Simulation summary

formula & symmetry & case & functional & result \\
\hline
Sc2GeTe & R3m, #160 & Se_Te, 1 in every 7 substituted & r2SCAN & lattice parameter a 3.985 Å; unit-cell edge length c 20.35 Å; mean distance between the dopant and its 6 nearest neighbours 2.933 Å; relative change in volume per atom -1.331 % \\
ScCo2Ga3 & Cmcm & - & r2SCAN & lattice parameter a 8.686 Å; cell parameter along the b axis 7.673 Å; unit-cell edge length c 5.232 Å; mass per unit volume 7.085 g/cc; mean nearest-neighbour (NN) spacing 2.433 Å; mean bond length at the Sc site for 15-fold coordination 3.029 Å \\
MgCd2Te3 & P21, #4 & - & r2SCAN & lattice parameter a 4.618 Å; cell parameter along the b axis 7.552 Å; unit-cell edge length c 12.19 Å \\
KPbF2Br & Cmcm, #63 & - & HSE06 & lattice parameter a 6.056 Å; cell parameter along the b axis 13.29 Å; unit-cell edge length c 5.813 Å; mass per unit volume 5.170 g/cc; mean nearest-neighbour (NN) spacing 2.632 Å; min. internuclear distance 2.359 Å \\
KZnScCl6 & C2, #5 & - & HSE06 & lattice parameter a 6.474 Å; cell parameter along the b axis 11.22 Å; unit-cell edge length c 6.988 Å; mass per unit volume 2.369 g/cc; mean nearest-neighbour (NN) spacing 2.559 Å; mean bond length at the Sc site for 6-fold coordination 2.497 Å \\
gamma-trititanium pentaoxide & C2/c, #15 & N_O (site 1 of 3), 1 in every 20 substituted & r2SCAN & lattice parameter a 10.08 Å; cell parameter along the b axis 5.046 Å; unit-cell edge length c 7.174 Å; mean distance between the dopant and its 4 nearest neighbours 1.973 Å; relative change in volume per atom 0.023 % \\
dicobalt diphosphate (Co2P2O7) & C2/m, #12 & Zn_Co, 1 in every 6 substituted & r2SCAN & lattice parameter a 6.517 Å; cell parameter along the b axis 8.306 Å; unit-cell edge length c 4.485 Å; mean distance between the dopant and its 6 nearest neighbours 2.169 Å; relative change in volume per atom -0.475 % \\
Ti2Pt9Zn & P4/mmm, #123 & Ag_Pt (site 4 of 4), 1 in every 18 substituted & PBEsol & lattice parameter a 3.895 Å; unit-cell edge length c 11.67 Å; mean distance between the dopant and its 12 nearest neighbours 2.767 Å; relative change in volume per atom 0.452 % \\
Mg3Pd4Sb & R-3m, #166 & Ga_Sb, 1 in every 4 substituted & r2SCAN & lattice parameter a 4.500 Å; unit-cell edge length c 22.04 Å; mean distance between the dopant and its 8 nearest neighbours 2.670 Å; relative change in volume per atom -1.654 % \\
hexagonal tungsten silicide & - & Ru_W, 1 in every 9 substituted & r2SCAN & lattice parameter a 4.576 Å; unit-cell edge length c 6.602 Å; mean distance between the dopant and its 10 nearest neighbours 2.607 Å; relative change in volume per atom -0.080 % \\
Rh4Co & C2/m, #12 & - & r2SCAN & lattice parameter a 8.820 Å; cell parameter along the b axis 2.670 Å; unit-cell edge length c 6.518 Å; mass per unit volume 11.74 g/cc; mean nearest-neighbour (NN) spacing 2.622 Å; lattice parameter β (conventional cell) 119.8 degrees \\
CaAl2O4 & P21/m & Pt substituting for Al (site 2 of 2), 25% Pt & r2SCAN & lattice parameter a 5.640 Å; cell parameter along the b axis 4.093 Å; unit-cell edge length c 6.991 Å; mean distance between the dopant and its 6 nearest neighbours 2.047 Å; relative change in volume per atom 9.602 % \\
ScCo & Pm-3m, #221 & W_Sc, 1 in every 16 substituted & r2SCAN & lattice parameter a 3.129 Å; mean distance between the dopant and its 8 nearest neighbours 2.572 Å; relative change in volume per atom -0.266 % \\
Ca2OS & Pmmn & - & HSE06 & lattice parameter a 3.845 Å; cell parameter along the b axis 4.570 Å; unit-cell edge length c 8.778 Å; mass per unit volume 2.761 g/cc; mean nearest-neighbour (NN) spacing 2.415 Å; average Ca nearest-neighbor distance 2.278 Å \\
ordered Ba0.5Sr0.125Ca0.375 & P4/mmm, #123 & Na_Sr, 1 in every 4 substituted & r2SCAN & lattice parameter a 6.819 Å; unit-cell edge length c 9.592 Å; mean distance between the dopant and its 8 nearest neighbours 4.087 Å; relative change in volume per atom -0.635 % \\
TaSnS4 & P21/m, #11 & Nb_Ta, 1 in every 4 substituted & r2SCAN+D3(BJ) & lattice parameter a 5.858 Å; cell parameter along the b axis 3.517 Å; unit-cell edge length c 12.44 Å; mean distance between the dopant and its 6 nearest neighbours 2.508 Å; relative change in volume per atom 0.063 % \\